Computed values

triclinic SnAgFrCl5F (P1, No. 1); DFT-HSE06; incompressibility 9 GPa
trigonal SnAuPdSb (P3m1, No. 156); DFT-PBEsol; incompressibility 106 GPa
rhombohedral ZnNiPd2Sc4 (R-3m, No. 166); DFT-PBEsol; incompressibility 112 GPa
cubic Al3V2 (P4132, No. 213); PET-OMat-S (machine-learned potential); incompressibility 127 GPa